{"formula": "orthorhombic MoSSe", "sg": "Pnma, orthorhombic", "case": "two-dimensional structure, layer count 1", "xc": "rVV10", "electron affinity [eV]": 4.21}